Calculated properties

We ran SevenNet-l3i5 (machine-learned potential) on cubic Cs2NaZnF6 [Fm-3m] (at 8 gigapascals) and found that its minimum optical phonon frequency ω_min at the Γ point (imaginary modes negative) is 77.70 cm-1.